DFT results

Task: estimate the r²SCAN result for Zn2PCl2 (C2/m).
Answer: ⟨d_NN⟩ (Zn site, 2-fold coordination) 2.305 Å